When a film with its surfaces parallel to the (10-11) planes of Al2 Co1 Ni2 (approximately 9 Å thick, indexed in the ordered unit cell, with In on the outermost Al sites) is calculated with hybrid DFT (HSE06), the magnetic moment is 0.45 μB per atom.

When a neutral vacant S site (VS) (site 2 of 3) in Mg3 S5 Se1 Zn3 (No. 8) (relative to the pure elements, supercell of 36 atoms) is calculated with PBEsol+D3 (remark: doubtful: it includes the strain energy of another functional's geometry), the formation energy is 4.38 eV.

We ran r2SCAN+SOC on the (100) face of Cu1 Ga1 Pt4 (No. 12) (5.5 Å thin film) (remark: doubtful: it includes the strain energy of another functional's geometry) and found that its surface energy is 1.82 J/m².

When Al1 Au1 S2 (No. 13) is calculated with DFT (r2SCAN), the electron effective mass is 0.29 electron masses.